DFT results

Within r²SCAN, O vacancy with added Se near the amorphous SiO2/amorphous InGaZnO4 interface (model 2) (1.2 Å from interface 1 on the amorphous InGaZnO4 side) (remark: one site in one model; the defect moves or rebonds away from this site; a nearby site is lower; a lower structure may be missing; its depth differs with its charge; not checked against measurements) is found to have an energy released on binding a free Se atom, with the defect in charge state +2 both before and after of 2.34 eV, a binding energy Eb referenced to an isolated Se atom, positive for a bound state, for the Fermi level at the valence band maximum of amorphous InGaZnO4 of 2.34 eV and a binding energy with respect to atomic Se (positive = exothermic binding) at EF = EV + Eg/2 of amorphous InGaZnO4 of 2.34 eV.